DFT results

Formula  Symmetry  Case  Theory  Remark  Work function [eV]
MoS2  -  Sb substituting for Mo in a sheet, 1 in 12  LDA  -  5.86
SnZrS4  P2/m, #10  two-dimensional crystal, 3 layers  LDA  doubtful  6.74